Calculated properties

Q: What does DFT (r2SCAN) give for Sc3Te2S2 [C2/m]?
A: The net moment is 0.00 μB per atom.

Q: What does r2SCAN+rVV10 give for hexagonal AlS (aluminum monosulfide) [P6₃/mmc, no. 194]?
A: The net moment is 0.00 μB per atom.

Task: estimate the r2SCAN+rVV10 result for rhombohedral CaGe₃Se₄ [R3m, no. 160].
Answer: net moment 0.00 μB per atom

Q: What does r2SCAN+rVV10 give for monoclinic gold indium telluride Au₂InTe₃ [Cc, no. 9]?
A: The net moment is 0.00 μB per atom.

Q: What does hybrid DFT (HSE06) give for monoclinic Mg₂V₂O₇ (magnesium pyrovanadate) [C2/c, no. 15]?
A: The net moment is 0.00 μB per atom.

Task: estimate the DFT (r2SCAN) result for orthorhombic intermetallic Ba₃Ag₄Au₄ [Immm, no. 71].
Answer: net moment 0.00 μB per atom

Q: What does r2SCAN+U give for tetragonal BaCu₄TiO₁₇P₄ [P42₁2, no. 90]?
A: The net moment is 0.00 μB per atom.

Task: estimate the rev-vdW-DF2 result for SbTeSe4 [P2/m].
Answer: net moment 0.00 μB per atom

Task: estimate the DFT (r2SCAN) result for Sc3GeAs2 [Immm].
Answer: net moment 0.00 μB per atom

Task: estimate the hybrid DFT (HSE06) result for triclinic lutetium copper oxide Lu₃CuO₆ [P1̄, no. 2].
Answer: net moment 0.00 μB per atom

Task: estimate the hybrid DFT (HSE06) result for orthorhombic cadmium beryllium sulfide CdBeS₂ [Pna2₁, no. 33].
Answer: net moment 0.00 μB per atom

Q: What does DFT (r2SCAN) give for cubic manganese gallium carbide Mn₃GaC [Pm3̄m, no. 221]?
A: The net moment is 0.00 μB per atom.
As measured, it has a saturation moment per atom of 0.852 μB (cubic perovskite, ferromagnetic cubic phase).

Task: estimate the DFT (r2SCAN) result for monoclinic scandium iridium oxide ScIrO₄ [P2₁/c, no. 14].
Answer: net moment 0.00 μB per atom

Task: estimate the r2SCAN+rVV10 result for triclinic Ga₂GeO₅ [P1̄, no. 2].
Answer: net moment 0.00 μB per atom

Q: What does DFT (PBEsol) give for cubic dititanium carbide?
A: The net moment is 0.00 μB per atom.

Task: estimate the r2SCAN+rVV10 result for monoclinic intermetallic Th₄OsBi₃ [P2/c, no. 13].
Answer: net moment 0.00 μB per atom